Computed values

With ωB97M-V//ωB97X-D3(BJ), we obtain for gaseous Mo(NH2)⁻ (anion of: amidomolybdenum) a spin multiplicity of the ground state of 5. With ωB97M-V//ωB97X-D3(BJ), we obtain for gaseous Co(iPr-amd)⁺ (cation of: (N,N'-diisopropylacetamidinato)cobalt) a spin multiplicity of the ground state of 4. Calculations on gaseous IrO2F2⁺ (cation of: difluorodioxoiridium) with ωB97M-V//ωB97X-D3(BJ) yield a spin multiplicity of the ground state of 1. Calculations on gaseous YBr⁻ (anion of: yttrium monobromide) with ωB97M-V//ωB97X-D3(BJ) yield a spin multiplicity of the ground state of 2. Calculations on gaseous Ga(hfac) (hfac: hexafluoroacetylacetonato) with ωB97M-V//PBE0-D3(BJ) yield a ground-state spin multiplicity of 1. With ωB97M-V//ωB97X-D3(BJ), we obtain for gaseous IrI2 (name: iridium diiodide) a spin multiplicity of the ground state of 4. With ωB97M-V//ωB97X-D3(BJ), we obtain for gaseous FeCl2(CO)⁻ (anion of: carbonyldichloroiron) a spin multiplicity of the ground state of 4. Calculations on gaseous Bi(SH)⁺ (cation of: (sulfanyl)bismuth) with ωB97M-V//ωB97X-D3(BJ) yield a spin multiplicity of the ground state of 2. With ωB97M-V//ωB97X-D3(BJ), we obtain for gaseous TaFCl⁺ (cation of: chlorofluorotantalum) a spin multiplicity of the ground state of 3. Calculations on gaseous Mn(iPr-amd) (name: (N,N'-diisopropylacetamidinato)manganese) with ωB97M-V//ωB97X-D3(BJ) yield a spin multiplicity of the ground state of 7. With ωB97M-V//ωB97X-D3(BJ), we obtain for gaseous Ir(hfac)(CO)⁺ (cation of: carbonyl(hexafluoroacetylacetonato)iridium) a spin multiplicity of the ground state of 2. With ωB97M-V//ωB97X-D3(BJ), we obtain for gaseous B(NH3)⁻ (in loosely held pieces, anion of: ammineboron) a spin multiplicity of the ground state of 1. Calculations on gaseous RuO(tmm)(CO)2 (tmm: trimethylenemethane) with ωB97M-V//ωB97X-D3(BJ) (remark: a species has a lower, rearranged form) yield a ground-state spin multiplicity of 3. Calculations on gaseous ReBr5 with ωB97M-V//PBE0-D3(BJ) yield a ground-state spin multiplicity of 3. With ωB97M-V//ωB97X-D3(BJ), we obtain for gaseous Mo(C6H6)(CO)⁺ (cation of: (benzene)(carbonyl)molybdenum) a spin multiplicity of the ground state of 2. Calculations on gaseous SnHEt2⁺ (cation of: diethylhydridotin) with ωB97M-V//ωB97X-D3(BJ) yield a spin multiplicity of the ground state of 1. Calculations on gaseous BCl(NMe2)⁻ (anion of: chloro(dimethylamido)boron) with ωB97M-V//ωB97X-D3(BJ) yield a spin multiplicity of the ground state of 1. With ωB97M-V//ωB97X-D3(BJ), we obtain for gaseous Al(NEt2) (name: (diethylamido)aluminium) a spin multiplicity of the ground state of 1. Calculations on gaseous VO(OMe)⁺ (cation of: methoxooxovanadium) with ωB97M-V//ωB97X-D3(BJ) yield a spin multiplicity of the ground state of 2. With ωB97M-V//ωB97X-D3(BJ), we obtain for gaseous MoCl2(CO)3⁻ (anion of: tricarbonyldichloromolybdenum) a spin multiplicity of the ground state of 2. With ωB97M-V//ωB97X-D3(BJ), we obtain for gaseous Rh(hfac)(C2H4)⁻ (anion of: (ethylene)(hexafluoroacetylacetonato)rhodium) a spin multiplicity of the ground state of 2. With ωB97M-V//PBE0-D3(BJ), we obtain for gaseous NbCl4 a ground-state spin multiplicity of 2. Calculations on gaseous Ir(PF3)3⁻ (anion of: tris(trifluorophosphine)iridium) with ωB97M-V//ωB97X-D3(BJ) yield a spin multiplicity of the ground state of 1. With ωB97M-V//ωB97X-D3(BJ), we obtain for gaseous Rh(OAc)2⁺ (cation of: bis(acetato)rhodium) (remark: a ground state's spin is unsure) a spin multiplicity of the ground state of 1. Calculations on gaseous Ta(O)H (name: hydridooxotantalum) with ωB97M-V//ωB97X-D3(BJ) (remark: a ground state's spin is unsure) yield a spin multiplicity of the ground state of 3. With ωB97M-V//ωB97X-D3(BJ), we obtain for gaseous RhCl(PF3) a ground-state spin multiplicity of 3. Calculations on gaseous Ag(CNMe)⁻ (in loosely held pieces, anion of: (methyl isocyanide)silver) with ωB97M-V//ωB97X-D3(BJ) yield a spin multiplicity of the ground state of 1. Calculations on gaseous GeF(NH2)2⁺ (cation of: diamidofluorogermanium) with ωB97M-V//ωB97X-D3(BJ) yield a spin multiplicity of the ground state of 1. Calculations on gaseous HfCp2(OH)⁻ (anion of: bis(cyclopentadienyl)(hydroxo)hafnium) with ωB97M-V//ωB97X-D3(BJ) (remark: more diffuse functions might bind the anion more; the ion is at best metastable) yield a spin multiplicity of the ground state of 1. Calculations on gaseous MoF3Cl (name: chlorotrifluoromolybdenum) with ωB97M-V//ωB97X-D3(BJ) yield a spin multiplicity of the ground state of 3. With ωB97M-V//ωB97X-D3(BJ), we obtain for gaseous Ir(CO)(CNMe)⁺ (cation of: carbonyl(methyl isocyanide)iridium) (remark: a ground state's spin is unsure; the ion may have a lower form) a spin multiplicity of the ground state of 1. With ωB97M-V//ωB97X-D3(BJ), we obtain for gaseous Sc(OMe)⁻ (anion of: methoxoscandium) a spin multiplicity of the ground state of 2.